ordered MoS$_{1.5}$Se$_{0.5}$ (space group No. 6), free-standing 2D crystal, 2 layers by r²SCAN (remark: doubtful) => ionization energy 5.14 eV
ordered PbS$_{0.8}$Se$_{0.2}$ (11$\bar{2}$0) (space group No. 166), 8.4 Å film by PBE => ionization energy 4.52 eV
WSSe (space group No. 12), free-standing 2D crystal, 1 layer by HSE06@PBE => ionization energy 5.52 eV
PbCdS$_{2}$ (100) (space group No. 31), 5.8 Å film by HSE06 => ionization energy 5.38 eV
wurtzite zinc selenide (10$\bar{1}$0) (space group No. 186), 14.0 Å film by PBE => ionization energy 5.69 eV; vs experimental value: ZnSe (phase not stated): ionisation energy 6.82 eV (photothreshold)
Si$_{3}$H, free-standing 2D crystal, with F for the outermost H by LDA => ionization energy 6.65 eV
zinc tin antimonide (ZnSnSb$_{2}$), (110)-oriented film, about 9 Å thick, with As for the outermost Sb by PBE+D3 => ionization energy 4.72 eV
Ge$_{2}$N$_{2}$O (110) (space group No. 44), 8.8 Å film by PBEsol+D3 => ionization energy 6.79 eV
PtSnMoSe6 (space group R3), sheet, 1 layer by r²SCAN+rVV10 (remark: doubtful) => ionization energy 5.38 eV
CdPbSn$_{2}$Cl$_{8}$, free-standing 2D crystal by PBE => ionization energy 6.86 eV
scheelite hafnium germanate (001), 10.6 Å film by r²SCAN => ionization energy 7.88 eV
Al$_{2}$GaP$_{2}$As (010) (space group No. 44), 17.6 Å film by PBE => ionization energy 5.32 eV
antifluorite magnesium germanide (111), 3.7 Å film by rSCAN => ionization energy 3.70 eV
Bi$_{2}$InSbS$_{2}$Te$_{4}$, free-standing 2D crystal by r²SCAN (remark: doubtful) => ionization energy 5.44 eV
alumina (Al$_{2}$O$_{3}$) (space group No. 160), (11$\bar{2}$0)-oriented surface, 7.5 Å film by HSE06@PBE => ionization energy 7.99 eV
strontium fluoride (SrF$_{2}$), (111)-oriented film, about 10 Å thick by PBE+D3(BJ) => ionization energy 7.66 eV
Al$_{4}$P$_{2}$AsSb (010) (space group No. 8), 8.1 Å film by HSE06@PBE => ionization energy 5.72 eV
MgCd$_{2}$SeTe$_{2}$ (010) (space group No. 8), 6.7 Å film by PBEsol => ionization energy 5.56 eV
orthorhombic lead chloride (010), 4.5 Å film by LDA => ionization energy 7.04 eV
α-cristobalite SiO2 (space group P43212), (100) surface, 5.0 Å film by PBEsol => ionization energy 8.57 eV; vs experimental value: SiO2 (amorphous): ionisation energy 9.4 eV
arsenopyrite iron arsenic sulfide (010), 14.0 Å film by PBEsol (remark: doubtful) => ionization energy 4.77 eV
SrNiO$_{2}$ (001) (space group No. 63), 7.4 Å film by PBEsol => ionization energy 3.40 eV
HfSnO$_{4}$ (010) (space group No. 65), 13.6 Å film by HSE06@PBE => ionization energy 8.72 eV
M'-yttrium tantalate (010), 11.1 Å film by LDA => ionization energy 7.68 eV
Zr$_{2}$PtSe$_{2}$S$_{4}$, free-standing 2D crystal by MS2 => ionization energy 6.29 eV
rutile-type zirconia (001), 4.9 Å film by PBEsol => ionization energy 4.69 eV
ordered Cd$_{0.5}$Hg$_{0.5}$S (11$\bar{2}$0) (space group No. 160), 8.4 Å film by PBEsol => ionization energy 5.84 eV
ordered Mg$_{0.5}$Cd$_{0.5}$Se (110) (space group No. 122), 10.6 Å film by PBE0@PBE => ionization energy 6.97 eV
zinc-blende GaN (space group F-43m), (110) surface, 6.4 Å film by PBEsol => ionization energy 5.85 eV; vs experimental value: GaN (P63mc): ionisation energy 7.5 eV (p-type; sum of electron affinity and band gap)
In2SeS (space group R3m), sheet, 4 layers by LDA (remark: doubtful) => ionization energy 5.55 eV
lonsdaleite (carbon) (space group No. 194), (0001)-oriented surface, 10.4 Å film, hydrogen-capped by LDA => ionization energy 3.45 eV
MgLa2TiO6 (space group R-3), (11-20) surface, 11.1 Å film by PBE => ionization energy 6.00 eV